First-principles data

Compound; Space group; Theory; Result
Mn3Ir3Sn2; P4mm; PBEsol; "near-Fermi-level density of states (DOS, window half-width ≈ 0.2 eV) 0.897 states/eV per atom; spin polarisation of the electronic states near the Fermi level -10.38 %; maximum site-projected spin moment 2.866 Bohr magnetons"
SnGe2; Pnnm; vdW-DF; formation energy from the elements 0.3 eV per atom